Computed values

[r2SCAN with HSE06 band edges] diamond(111)–YIn interface (remark: this method failed its lab check): electron barrier = 4.31 eV, hole barrier = 0.99 eV
[r2SCAN+rVV10 with HSE06 band edges] Tl(0001) on a TiO₂(110) (brookite structure) substrate: electron barrier = 0.37 eV
[r2SCAN with HSE06 band edges] AlN(0001̄)–HfAl₃ interface (remark: this method failed its lab check): electron barrier = 1.80 eV, hole barrier = 3.81 eV
[r2SCAN with hybrid band edges] amorphous Mg0.5Ti0.5O1.29N0.14 on SiGe3 (remark: a learned potential made the glass; this method failed its lab check): electron barrier = 1.401 eV, hole barrier = 2.536 eV
[r2SCAN+rVV10 with HSE06 band edges] Fd3̄m LaNi₂(110) on top of Pm3̄m LaAlO₃(110) (remark: this method failed a lab check: a barrier's change between two metals on one substrate): electron barrier = 0.86 eV, hole barrier = 4.01 eV
[r2SCAN+rVV10 with HSE06 band edges] Pnma Co₂Si(001) on top of R3̄ MgPdF₆(011̄2) (remark: this method failed a lab check: a barrier's change between two metals on one substrate): electron barrier = 0.89 eV, hole barrier = 3.34 eV
[r2SCAN with HSE06 band edges] YCu2 on GaSb(110) (remark: this method failed its lab check): electron barrier = 0.09 eV, hole barrier = 0.45 eV
[r2SCAN+rVV10 with HSE06 band edges] Bi(0001) on a CaZrO₃(001) (orthorhombic perovskite type) substrate: electron barrier = 2.37 eV
[r2SCAN+rVV10 with HSE06 band edges] Nb(110) on a MgAl₂O₄(001) (spinel type) substrate: electron barrier = 2.59 eV
[r2SCAN with HSE06 band edges] GaN(0001)–Re₂P interface (remark: this method failed its lab check): electron barrier = 0.78 eV, hole barrier = 2.37 eV
[DFT-HSE06] NiSi(100) film on Si(111) substrate, Ti on the Ni site at the interface, at a coverage of 1.3 × 10¹⁴ atoms cm⁻² (remark: another sort of site lies lower; an idealized interface; the same calculation in r2SCAN failed its lab check): electron barrier = 0.47 eV, hole barrier = 0.68 eV
[r2SCAN with hybrid band edges] a-Al₂O₃/AlGaAs₂ (remark: a learned potential made the glass; this method failed its lab check): electron barrier = 1.497 eV, hole barrier = 4.017 eV
[r2SCAN+rVV10 with HSE06 band edges] Cmcm ZrGe₂(010) on top of R3̄m YOF(0001) (remark: this method failed a lab check: a barrier's change between two metals on one substrate): electron barrier = 1.82 eV, hole barrier = 4.84 eV
[r2SCAN+rVV10 with HSE06 band edges] W(110)–1L-GeS interface (remark: the sheet didn't stay whole; this method failed a lab check: a barrier's change between two contacts, against spectra): electron barrier = 1.018 eV, hole barrier = 1.382 eV
[r2SCAN with HSE06 band edges] InAlAs₂(001)–La₃Sn₇ interface (remark: this method failed its lab check): electron barrier = 0.19 eV, hole barrier = 1.17 eV
[r2SCAN+rVV10 with HSE06 band edges] Pm-3m Ba3SnO(100) on Cmm2 V2MoO8(010) (remark: this method failed a lab check: a barrier's change between two metals on one substrate): electron barrier = -0.14 eV, hole barrier = 2.08 eV
[r2SCAN with HSE06 band edges] Pd2B on GaN(10-10) (remark: this method failed its lab check): electron barrier = 0.75 eV, hole barrier = 2.41 eV
[r2SCAN+rVV10 with HSE06 band edges] P6/mmm LaCu₂(101̄0) on top of R3̄c AlF₃(101̄4) (remark: this method failed a lab check: a barrier's change between two metals on one substrate): electron barrier = 3.24 eV, hole barrier = 7.50 eV
[r2SCAN+rVV10 with HSE06 band edges] Cmcm LaRh(010) on Cmcm Ta3N5(001) (remark: this method failed a lab check: a barrier's change between two metals on one substrate): electron barrier = 0.20 eV, hole barrier = 2.03 eV
[r2SCAN+rVV10 with HSE06 band edges] P6₃/mmc ZrNi₃(101̄0) on top of Ibam SiS₂(110) (remark: this method failed a lab check: a barrier's change between two metals on one substrate): electron barrier = 1.31 eV, hole barrier = 2.56 eV
[r2SCAN with HSE06 band edges] ScP on AlN(10-10) (remark: this method failed its lab check): electron barrier = 1.61 eV, hole barrier = 4.00 eV
[r2SCAN with HSE06 band edges] Ti3SiC2 on Ge(110) (remark: this method failed its lab check): electron barrier = 0.48 eV, hole barrier = 0.17 eV
[r2SCAN+rVV10 with HSE06 band edges] Au(111) on a SnO₂(110) (rutile type) substrate: electron barrier = 0.01 eV [measured: Au on SnO2: Schottky barrier for electrons = 0.98 eV (298 K, photoresponse)]
[r2SCAN+rVV10 with HSE06 band edges] P4/mmm TaRu(101) on top of Immm K₂PtS₂(011) (remark: this method failed a lab check: a barrier's change between two metals on one substrate): electron barrier = 0.47 eV, hole barrier = 1.93 eV